First-principles data

Compound & Space group & System & Method & Remark & Result \\
\hline
wurtzite zinc(II) oxide & P6$_3$mc & Na–S defect pair ($\mathrm{Na_{Zn}}$–$\mathrm{S_{O}}$), charge +1, C1 symmetry, local vibrational mode: the highest of 3 found about its light atoms, mainly a stretch of O-S & r2SCAN & - & share of the mode's kinetic energy (on an O 1.72 Å from the defect's S) 0.60; share of the mode's kinetic energy (on the defect's S) 0.28; angle of the motion from the c axis (for the defect's S) 88 degrees \\
wurtzite gallium(III) nitride & - & N–N defect pair ($\mathrm{N_{i}}$–$\mathrm{N_{i}}$), charge 0, C1 symmetry, local vibrational mode: the 4th highest of 7 found about its light atoms, in a phonon gap & r2SCAN & - & share of the mode's kinetic energy (on a nearby N) 0.49; share of the mode's kinetic energy (on the other of the defect's two N) 0.20; share of the mode's kinetic energy (on one of the defect's two N) 0.12; share of the mode's kinetic energy (on a Ga 1.95 Å from the defect's N) 0.03 \\
cubic aluminum arsenide & - & C–O defect pair ($\mathrm{C_{As}}$–$\mathrm{O_{As}}$), charge 0, Cs symmetry, local vibrational mode: the 7th highest of 12 found about its light atoms, in a phonon gap & r2SCAN & further local modes may be missing & share of the mode's kinetic energy (on the defect's O) 0.44; share of the mode's kinetic energy (on an Al 1.93 Å from the defect's O) 0.05; share of the mode's kinetic energy (on an Al 1.94 Å from the defect's O, the higher in share of 2 such) 0.05; share of the mode's kinetic energy (on an Al 1.94 Å from the defect's O, the lower in share of 2 such) 0.05; share of the mode's kinetic energy (on an Al 1.95 Å from the defect's C) 0.04; share of the mode's kinetic energy (on an Al 2.04 Å from the defect's C, the higher in share of 2 such) 0.02 \\
zinc-blende indium(III) phosphide & - & S–H defect pair ($\mathrm{S_{P}}$–$\mathrm{H_{i}}$), charge 0, C3v symmetry, local vibrational mode: the 4th highest of 4 found about its light atoms, in a phonon gap & r2SCAN & the structure may be metastable in r2SCAN & share of the mode's kinetic energy (on the defect's S) 0.64; share of the mode's kinetic energy (on an In 2.58 Å from the defect's S, the higher in share of 2 such) 0.09; share of the mode's kinetic energy (on an In 2.58 Å from the defect's S, the lower in share of 2 such) 0.09; share of the mode's kinetic energy (on an In 2.59 Å from the defect's S) 0.09; angle of the motion from a ⟨111⟩ direction (for the defect's S) 1 degrees \\
molybdenite (molybdenum disulphide) & P6$_3$/mmc & F–N defect pair ($\mathrm{F_{S}}$–$\mathrm{N_{S}}$), 2H polytype, at the measured lattice, charge 0, C3v symmetry, local vibrational mode: the 3rd highest of 3, mostly of atoms other than the defect's N and F, in a phonon gap & r2SCAN & - & share of the mode's kinetic energy (on a Mo 1.97 Å from the defect's N, the highest in share of 3 such) 0.20; share of the mode's kinetic energy (on a Mo 1.97 Å from the defect's N, the 2nd highest in share of 3 such) 0.19; share of the mode's kinetic energy (on a Mo 1.97 Å from the defect's N, the 3rd highest in share of 3 such) 0.18; share of the mode's kinetic energy (on the defect's N) 0.05; share of the mode's kinetic energy (on the defect's F) 0.02 \\
HfZrO4 & Pc & N on O's site next to W on Hf's site, polar orthorhombic phase, Hf and Zr in alternate (001) planes, charge +3, at a 3-fold site of O, C1 symmetry, local vibrational mode: the 2nd highest of 2 & r2SCAN & the structure may be metastable in r2SCAN; may lie within the host's longitudinal optical band & share of the mode's kinetic energy (on the defect's N) 0.49; share of the mode's kinetic energy (on an O 1.46 Å from the defect's N) 0.45 \\
diamond-cubic Ge & Fd-3m & C on Ge's site next to N on Ge's site, at the measured lattice, charge -3, C1 symmetry, local vibrational mode: the 5th highest of 5 & r2SCAN & - & share of the mode's kinetic energy (on the defect's N) 0.51; share of the mode's kinetic energy (on a Ge 2.13 Å from the defect's C) 0.18; share of the mode's kinetic energy (on the defect's C) 0.09; share of the mode's kinetic energy (on a Ge 1.86 Å from the defect's N) 0.07; share of the mode's kinetic energy (on a Ge 2.05 Å from the defect's C) 0.03; angle of the motion from a ⟨110⟩ direction (for the defect's N) 9 degrees \\
beta-silicon nitride & - & Si–Ti defect pair ($\mathrm{Si_{N}}$–$\mathrm{Ti_{Si}}$), charge +2, Cs symmetry, local vibrational mode: the highest of 2, mainly a stretch of N-Si & r2SCAN & the ground state's spin is unsure; may lie within the host's longitudinal optical band & share of the mode's kinetic energy (on an N 1.67 Å from the defect's Si) 0.65; share of the mode's kinetic energy (on the defect's Si) 0.12 \\
A-lanthana & - & H–O defect pair ($\mathrm{H_{i}}$–$\mathrm{O_{i}}$), charge +1, at a 6-fold site of O, C1 symmetry, local vibrational mode: the 2nd highest of 4, a bend or wag of H across its bond to O & r2SCAN & - & share of the mode's kinetic energy (on the defect's H) 0.99; angle of the motion from the c axis (for the defect's H) 89 degrees \\
3C-SiC & F-43m & C on Si's site next to P on Si's site, 3C polytype, charge +1, Cs symmetry, local vibrational mode: the 2nd highest of 6, mostly of atoms other than the defect's C and P, in a phonon gap & r2SCAN & - & share of the mode's kinetic energy (on a C 1.84 Å from the defect's P) 0.03 \\
zinc-blende SiGe & - & P–F defect pair ($\mathrm{P_{Ge}}$–$\mathrm{F_{i}}$), an ordered alloy, charge 0, C3v symmetry, local vibrational mode: the 5th highest of 5, 2-fold degenerate, in a phonon gap & r2SCAN & - & share of the mode's kinetic energy (on the defect's P) 0.20; share of the mode's kinetic energy (on a nearby Ge, the highest in share of 4 such) 0.05; share of the mode's kinetic energy (on a nearby Ge, the 2nd highest in share of 4 such) 0.05; share of the mode's kinetic energy (on a nearby Ge, the 3rd highest in share of 4 such) 0.05; share of the mode's kinetic energy (on a nearby Ge, the 4th highest in share of 4 such) 0.05; share of the mode's kinetic energy (on a Si 2.34 Å from the defect's P, the highest in share of 3 such) 0.04 \\
magnesia & Fm$\bar{3}$m & B–N defect pair ($\mathrm{B_{Mg}}$–$\mathrm{N_{O}}$), charge 0, Cs symmetry, local vibrational mode: the highest of 4, shared by the defect's B and N & r2SCAN & - & share of the mode's kinetic energy (on the defect's B) 0.63; share of the mode's kinetic energy (on the defect's N) 0.34; angle of the motion from a ⟨111⟩ direction (for the defect's B) 25 degrees \\